AlHI2 adsorbed on Al/Cu-terminated η2-CuAl(001) (axes b < c < a) by optB88-vdW//rev-vdW-DF2 (remark: the same calculation in rev-vdW-DF2 missed its lab check on binding energies) -> harmonic free energy of adsorption at 10 Pa (200 °C) -0.99 eV, harmonic free energy of adsorption at 10 Pa (300 °C) -0.71 eV, harmonic free energy of adsorption at 10 Pa (400 °C) -0.44 eV
amorphous Al2O3 on amorphous InGaZn4O7, O atom (bonded to 3 Al at 1.73 to 1.82 Å; 3.3 Å from the defect's centre; 4.1 Å into the amorphous Al2O3 from the interface) at an O vacancy with 2 N in place of 2 O beside it (charge +5; spin moment 1 μB; 0.9 Å into the amorphous Al2O3 from the interface) in a stack by HSE06 (remark: one small model of the interface; includes a wider rearrangement of the stack; atoms move off their sites) -> intrinsic-atomic-orbital (IAO) charge of O (ground state) -0.91 e
substitutional Rh impurity at a lattice site 4.6 Å beneath the (100) surface of Mo by rev-vdW-DF2 (remark: this method missed its lab check on pure metals) -> substitution energy (Rh taken from solid Rh, Mo returned to solid Mo) 0.34 eV
rutile SnO2, scandium substituting for tin (ScSn), charge +1, spin 1, about C2v symmetry, nucleus: O with 2 Sn at 2.06 Å and 1 Sc at 2.08 Å, 2.9 Å from the atom with the most spin, mean of 2 alike by r²SCAN on HSE06 geometries (remark: in a test radical the isotropic part was over 25% off the all-electron value) -> isotropic ¹⁷O hyperfine coupling a -4.99 MHz, axial ¹⁷O hyperfine coupling b (A∥ = a + 2b) -4.16 MHz
monoclinic (P21/c) Hf0.5Zr0.5O2 where Y occupies 3.12% of the cation sites and F occupies 1.56% of the anion sites, stress-free, one quasi-random Zr16Hf15YO63F cell by r2SCAN -> mean static permittivity (at fixed strain) 18.7, lowest principal static permittivity (at fixed strain) 15.5, middle principal static permittivity (at fixed strain) 19.5, highest principal static permittivity (at fixed strain) 21.1
4H-SiC (P63mc), interstitial Ti, 4H polytype, charge +2, 2 unpaired electrons, no free-carrier scattering, averaged over directions by PBEsol (partly with r²SCAN force constants) + T-matrix and Boltzmann transport (remark: the same calculation in r2SCAN missed its lab check on dopants that give free carriers; the defect's scattering is probably a little low; leaves out scattering by the defect's spin or reorientation; from a small supercell, whose images affect the defect strongly; the force constants are rough) -> threshold defect concentration (lowering the lattice thermal conductivity at 300 K by 10%) 5.9e+18 cm⁻³, threshold defect concentration (lowering the lattice thermal conductivity at 300 K by 50%) 8.8e+19 cm⁻³
Ge wet-etch step modeled by Ge-Ge cleavage of the Ge(GeH3)(OH)2-GeH3 cluster with F⁻(aq), 1 further explicit water, etchant at 1 mol/L, associative path by ωB97M-V/SMD//B3LYP-D4 (remark: this method missed its lab check; with so few waters the separated reactants lie too high, so the etchant seems too reactive) -> electronic energy of the reactant complex relative to the separated reactants -51.7 kJ/mol, electronic energy of the first transition state relative to the separated reactants (Ge-F forms) -28.9 kJ/mol, electronic energy of the first intermediate relative to the separated reactants (adduct) -38.6 kJ/mol, electronic energy of the second transition state relative to the separated reactants (Ge-Ge breaks) 15.4 kJ/mol, electronic energy of the second intermediate relative to the separated reactants (with the bond broken and a new group on the center) 17.0 kJ/mol, electronic energy of the third transition state relative to the separated reactants (H transfer) 56.8 kJ/mol
amorphous InGaZnO4 of low density (4.75 g/cm³), In atom (bonded to 5 O; 2.05 Å from the defect) at an O vacancy (charge 0; the missing O was bonded to 2 In and 1 Ga; nearest metals Ga at 1.4 Å, In at 2.0 Å, In at 2.0 Å, Ga at 3.1 Å and Zn at 3.1 Å) by LAK on r²SCAN geometries (remark: such values missed their lab check, which had only other elements; a learned potential made the glass) -> quadrupole coupling C_Q of ¹¹⁵In 202 MHz
gas-phase abstraction from the tantalum complex Ta(N(CH3)2)5 by CH3, yielding Ta(CH3NCH2)(N(CH3)2)4 and CH4 by r²SCAN-D4//ωB97X-D3(BJ) (remark: the same calculation in ωB97M-V missed its lab check on transition metals' reaction enthalpies) -> reaction enthalpy at 298 K -75.4 kJ/mol
amorphous phase of TiSi2O6, one Xe atom, at one cell's lowest site, centred 3.06 Å from the nearest atom of the undisturbed glass, closest contact Xe to O 3.22 Å, at rest by r²SCAN+rVV10 (remark: a learned potential made the glass) -> harmonic wavenumber of the guest with the glass held still (highest mode) 80 cm-1, harmonic wavenumber of the guest with the glass held still (2nd highest mode) 50 cm-1, harmonic wavenumber of the guest with the glass held still (3rd highest mode) 30 cm-1
diffusion of carbon along a Σ7 (321)[-111] symmetrical tilt grain boundary in face-centered cubic iridium by PBEsol (remark: the same calculation in r2SCAN missed its lab check) -> activation energy including any defect formation (along [-111]) 0.67 eV, activation energy including any defect formation (along [1-45]) 1.05 eV, activation energy in the easiest direction minus the bulk's -1.06 eV, activation energy in the easiest direction minus the bulk's, plus the segregation energy -2.44 eV
amorphous 4:2:3 indium-gallium-zinc oxide, metal with a share of the trapped electrons at an O vacancy holding one H (charge -1; with two electrons trapped on metals) by r²SCAN ΔSCF (remark: not checked against measurements; a learned potential made the glass; most sites may ionize in a larger cell; most sites are probably less stable than at charge +1) -> scatter (1σ) of the core-level Zn 2p binding-energy shift (over 5 sites where that is Zn) 0.22 eV
a 2-atom Sn cluster on monolayer 1T-PtSe2, unreacted with the surface by HSE06+D3(BJ)//r²SCAN+rVV10 (remark: the same calculation in r2SCAN+rVV10 missed its lab check; the program warned about an electronic state) -> energy of the heaped or upright form less the flat-lying form 1.04 eV
formation of surface-bound ethylcyclopentadienyl and SiH2 from adsorbed cyclo[C(CH2CH3)(SiH2)CHCHCHCH] on the mixed Co–Si termination of CoSi2(110) by harmonic transition-state theory on RPBE//rev-vdW-DF2 -> log10 of the forward rate constant in s⁻¹ (200 °C) 8.4, log10 of the forward rate constant in s⁻¹ (300 °C) 9.5, log10 of the forward rate constant in s⁻¹ (400 °C) 10.2, log10 of the backward rate constant in s⁻¹ (300 °C, per site at unit coverages) 7.0
SiH(SiH3)2-H + HOCl reaction (aqueous Si-H oxidation, cluster model of Si), 3 further explicit waters, etchant at 1 mol/L, one-step oxidation by r²SCAN-D4/SMD//B3LYP-D4 (remark: this method missed its lab check; only the oxidant's O transfer was searched, and its Cl transfer may be much faster) -> log10 of the Eyring rate per bond in s⁻¹ (25 °C, 1 mol/L of etchant) -1.4
a-InGaO (In:Ga = 1:1), O atom (of those within 4 Å) whose 1s level changes most at an O vacancy holding two H (charge 0) by HSE06 ΔSCF on r²SCAN geometries (remark: not checked against measurements; a learned potential made the glass; some sites include a lasting rearrangement of the glass) -> core-level O 1s binding-energy shift (relative to its element's mean in the defect-free film, mean over 8 sites) -0.02 eV, core-level O 1s binding-energy shift (relative to its element's mean in the defect-free film, lowest of 8 sites) -0.54 eV, core-level O 1s binding-energy shift (relative to its element's mean in the defect-free film, highest of 8 sites) 1.03 eV, scatter (1σ) of the core-level O 1s binding-energy shift (over 8 sites) 0.56 eV
amorphous 1:4:1 indium-gallium-zinc oxide, Zn atom (bonded to 4 O; 3.64 Å from the defect) at an O vacancy (charge +2; the missing O was bonded to 2 Ga and 1 Zn; nearest metals Zn at 2.0 Å, Ga at 2.4 Å, Ga at 3.0 Å, Zn at 3.5 Å and In at 3.6 Å) by LAK on r²SCAN geometries (remark: such values missed their lab check; a learned potential made the glass) -> quadrupole coupling C_Q of ⁶⁷Zn 40.6 MHz
cleavage of the Si-Si linkage in the Si:C cluster model SiF3-SiH2CH3 by aqueous OH⁻, 3 further explicit waters, etchant at 1 mol/L, associative path by PBE0-D3(BJ)/SMD//B3LYP-D4 (remark: this method missed its lab check) -> Gibbs energy of the first transition state relative to the separated reactants (Si-O forms and 2 H transfers, 25 °C) 38.6 kJ/mol, Gibbs energy of the first intermediate relative to the separated reactants (adduct, 25 °C) -54.1 kJ/mol, Gibbs energy of the second transition state relative to the separated reactants (Si-Si breaks, 25 °C) 40.3 kJ/mol, Gibbs energy of the second intermediate relative to the separated reactants (with the bond broken and a new group on the center, 25 °C) 22.3 kJ/mol, Gibbs energy of the third transition state relative to the separated reactants (2 H transfers, 25 °C) 24.7 kJ/mol, Gibbs energy of the product complex relative to the separated reactants (25 °C) -151.0 kJ/mol
the aqueous equilibrium [Ce(C3H3O4)(H2O)7]³⁺ ⇌ [Ce(C3H3O4)(OH)(H2O)6]²⁺ + H⁺, ligand, in any protonation state: malonate by LC-ωPBE-D3(BJ)/SMD//B3LYP-D4 with no outer waters and a literature proton hydration energy (remark: the same calculation in ωB97M-V/SMD missed its lab check; the method's mean absolute error on like measurements is 4.1 log units) -> pKa at 25 °C -6.3
amorphous In-Ga-Zn oxide (In:Ga:Zn = 2:1:3), Ga atom (bonded to 4 O; 3.98 Å from the defect) at interstitial H (charge -1; as H on metal; nearest metals In at 1.9 Å, In at 2.0 Å, In at 3.0 Å, Zn at 3.5 Å and Zn at 3.6 Å) by LAK on r²SCAN geometries (remark: such values missed their lab check; a learned potential made the glass; usually not the lowest form at this charge; includes a lasting rearrangement of the glass) -> quadrupole coupling C_Q of ⁷¹Ga -13.1 MHz
(CH3)2NNH2(ads) → CH3N(CH2)NH2(ads) + H(ads) on Ru(0001) at a PhEt precoverage of 1.3 nm⁻², 1.59 nm² cell, PhEt: ethylbenzene by r²SCAN+rVV10//rev-vdW-DF2 (remark: the same calculation in rev-vdW-DF2 missed its lab check on clean surfaces' barriers) -> activation barrier from the adsorbed reactant 0.71 eV
germanium (110), monolayer hydrogen-terminated (one H per top Ge atom), after 4.4 H per nm² are replaced by chlorine, removal of one surface atom as GeCl4(g), 1.36 nm² cell by HSE06//r²SCAN+rVV10 (remark: not checked against measurements; an upper bound) -> removal energy (at the easiest site found, with any ligands taken from the surface) 4.77 eV
In2O3 (amorphous), O atom (bonded to 4 In; 3.10 Å from the defect) at interstitial H (charge -1; as a hydroxyl; nearest metals In at 2.4 Å, In at 2.6 Å, In at 2.6 Å, In at 2.9 Å and In at 2.9 Å) by HSE06 on r²SCAN geometries (remark: such values missed their lab check; a learned potential made the glass; it may ionize in a larger cell; metals trap two of the electrons, and in HSE06 such forms are almost never as stable as charge +1; includes a lasting rearrangement of the glass; the sign means little, as η is near 1) -> quadrupole coupling C_Q of ¹⁷O 1.73 MHz
hydroxylated α-cristobalite SiO2(101) (single silanols, 4.9 OH/nm²), reaction O-SiH2Me* + NH3 → O-SiHMe(NH2)* + H2 (co-reactant's ligand exchange; following O-H* + SiH3Me → O-SiH2Me* + H2; the grafted Si is bonded to one O of the surface), 1.63 nm² cell by r²SCAN+rVV10 (remark: this method missed its lab check on barriers; a higher saddle may lie on the way) -> activation barrier (from the adsorbed state) 1.30 eV, transition-state energy (relative to the separated reactants) 0.53 eV, reverse barrier (from the adsorbed products) 1.55 eV
zinc-blende ZnS (F-43m), W on Zn's site by r2SCAN (remark: the spin is unsure) -> unpaired electrons (charge +3) 1, unpaired electrons (charge +2) 2, unpaired electrons (charge 0) 0.0, local moment on the W atom (charge +3, in its PAW sphere) 0.77 μB, local moment on the W atom (charge +2, in its PAW sphere) 1.55 μB
a-InGaO (In:Ga = 1:5), Ga atom (bonded to 4 O at 1.81 to 1.87 Å) (the higher in coupling of 2 such), defect-free, quenched sample 6 by LAK on r²SCAN geometries (remark: such values missed their lab check; a learned potential made the glass) -> quadrupole coupling C_Q of ⁷¹Ga -14.5 MHz
amorphous Si:H at 10 at.% H concentration (cell composition H12Si108), reaction Si-Si + HCl → Si-Cl + H-Si of one molecule with one Si-Si bond, at one 2.29 Å bond picked for a low transition state, with the attacked Si bonded to 4 Si, and the leaving Si to 4 Si at angles of 62°, 111° and 138° to the bond by r²SCAN+rVV10 (remark: barely checked against measurements; a learned potential made the glass; some cells of the glass have a lower form; probably about 0.2 eV too low, to judge by coupled cluster on molecules; the attacked bond doesn't fully break) -> transition-state energy (relative to the free gas and the empty glass) -0.06 eV
ferroelectric LiNbO3 (#161), iron interstitial (Fe_{i}) by HSE06 (remark: a lower state may be missing; a less sure level; the guest may have taken a host atom's site; this method missed its lab check on levels) -> emission width at 300 K (hole capture at charge +2) 0.70 eV
ferroelectric orthorhombic (Pca2_1) ZrO2 with 1.56% uncompensated oxygen vacancies (per O site), clamped to the polar phase's (111) plane at +2% biaxial strain, in its own lowest orientation, Zr32O63 cell by PBEsol (remark: not checked against measurements) -> energy relative to the polar Pca21 film 0.0 meV per formula unit
Ta on W's site in amorphous Ru46W28N26, mean over sites by r2SCAN (remark: a learned potential made the glass) -> Bader charge of Ta 1.79 e, Bader volume of Ta 12.1 Å³, magnetic moment of Ta 0 μB, distance from Ta to its nearest atom 2.04 Å
TiN(001)/a-SiO2/TiN(001) stack with 1.7 extra O atoms per nm², N atom (bonded to 4 Ti at 1.95 to 2.08 Å; 2.2 Å from the defect's centre; in the electrode's outer plane) at a Ti vacancy (in the electrode's outer plane) in a stack by PBEsol ΔSCF on r²SCAN geometries (remark: atoms' shifts narrowly missed their lab check; one small model of the interface) -> core-level N 1s binding energy (from the Fermi level, calibrated to one measured line) 396.35 eV, core-level N 1s binding-energy shift (relative to the mean line inside the electrode without the defect) -1.09 eV, initial-state part of the N 1s shift (relative to the mean line inside the electrode without the defect) -0.98 eV, final-state (screening) part of the N 1s shift (relative to the mean line inside the electrode without the defect) -0.11 eV
the aqueous cleavage of the Ge-O bond of Ge(OH)3-OGe(OH)3 (a cluster model of GeO2) by F⁻, 4 further explicit waters, etchant at 1 mol/L, associative path by ωB97M-V/SMD//B3LYP-D4 (remark: this method missed its lab check) -> electronic energy of the product complex relative to the separated reactants -91.4 kJ/mol